We ran HSEsol on Al₂PtSrZn [I4mm, no. 107] and found that its bulk modulus is 74 GPa.
When Zr2Ni2GeSi [P4mm] (on the lattice of Nb2Ni2GeSi) is calculated with r2SCAN, the density of states within about 0.2 eV of the Fermi level is 0.558 states/eV per atom, the Drude plasma energy (mean over directions) is 3.035 eV, the Drude plasma energy (in the basal plane) is 2.996 eV, the Drude plasma energy (along c) is 3.111 eV, the resistivity times mean free path, ρλ (mean over directions) is 18.36 10⁻¹⁶ Ω m² and the resistivity times mean free path, ρλ (in the basal plane) is 18.60 10⁻¹⁶ Ω m².
When PtGe2 [Pnnm] (-1% biaxial strain in the (001) plane) is calculated with PET-OMAD-S (machine-learned potential), the lowest optical phonon at the zone centre (negative if imaginary) is 62.60 cm⁻¹.
We ran PBE0 on InN₄ScY₂ [Cmmm, no. 65] (-1.2% isotropic strain within the (001) plane) and found that its calculated band gap is 2.57 eV.